DFT results

Hg8Cd7TaTe8S8 (P1) was studied in r²SCAN+rVV10 (remark: the magnetic order is undecided), where its largest site-resolved magnetic moment equals 0.85 μ_B, its saturation magnetisation μ_0M_s equals 0.00 T, its absolute spin polarisation at the Fermi level equals 0.00 % and its energy change from FM to the most stable non-FM ordering equals -2 meV per magnetic atom.

Within r2SCAN, Co$_{6}$Si$_{2}$B (P$\bar{6}$2m, hexagonal) is found to have a formation energy from the elements of -0.24 eV atom⁻¹.

Gd2O3 (Ia-3) was studied in r2SCAN, where its compression modulus equals 142 GPa. Experiment gives it a bulk modulus of 118 GPa (cubic C-type, Birch-Murnaghan fit with free pressure derivative 13.9, uncertainty 21 GPa, high-pressure XRD).

the beta-NaFeO2-type lithium selenoindate (010) surface was studied in r²SCAN+rVV10, where its specific surface energy equals 0.52 J m⁻².

Within r²SCAN+U, Li$_{4}$Fe$_{3}$Cr$_{3}$Sb$_{2}$O$_{16}$ (Cm, monoclinic) is found to have a formation energy from the elements of -2.05 eV atom⁻¹.

AcTe (actinium telluride) (Fm$\bar{3}$m, cubic) was studied in r²SCAN+rVV10, where its formation energy from the elements equals -1.77 eV atom⁻¹.

Within r2SCAN, Sc6MnSb2 (P-62m) is found to have a volume of 22.9 A^3/atom.

Within r²SCAN+U, rhombohedral lanthanum iron oxide (R$\bar{3}$c, rhombohedral) is found to have a net magnetization of 0.00 μB per atom. In experiments on LaFeO3 (orthorhombic perovskite, Pnma), the saturation moment per atom is 0.0088 μB (single crystal, in a saturating field, weak ferromagnetic moment of canted antiferromagnet).

Within r²SCAN+rVV10, Zn(C$_{4}$H$_{6}$N$_{2}$)(HPO$_{3}$) (P2$_{1}$/c, monoclinic) is found to have a net magnetization of 0.00 μB per atom.

the Ca-Ni-Pd compound Ca$_{3}$NiPd (P2$_{1}$/m, monoclinic) was studied in r2SCAN, where its volume equals 24.9 A^3/atom.

Zn$_{3}$Ni$_{36}$VO$_{40}$ (zinc nickel vanadium oxide) (P$\bar{1}$, triclinic) was studied in HSE06, where its ρ$_{calc}$ equals 6.78 g/cm³ and its formation energy with respect to competing phases equals 26 meV per atom.

HfCuGe (hafnium copper germanide) (P$\bar{6}$2m, hexagonal) was studied in r2SCAN, where its compression modulus equals 146 GPa.